## H5K3Ni (space group P4/mbm)
DFT-r2SCAN results
energy spacing of the two uppermost valence bands: 0.00 eV